Computed values

ordered Bi2Se0.5Te2.5, 2D sheet, in-plane uniaxial ε = +3.6%, ⊥ shortest lattice translation
functional: PBE+D3(BJ)
ionization potential (IP): 5.3 eV

ordered HfS0.5Se1.5, 2D sheet
functional: PBE0@PBE
ionization potential (IP): 6.5 eV

InSbTe3, 2D sheet, uniaxial strain of -1% parallel to the shortest primitive vector
functional: DFT (PBEsol)
remark: doubtful: the cells may differ in a second way, such as a distortion that only some of them made, so their differences needn't come from the stated change
ionization potential (IP): 4.9 eV

BiGaTe3, 2D sheet
functional: DFT (LDA)
remark: doubtful
ionization potential (IP): 5.1 eV